DFT results

Calculations on Cs2Be2PAs (P-6m2) with PET-OMat-S (machine-learned potential) yield an average volume per atom of 26 Å³/atom.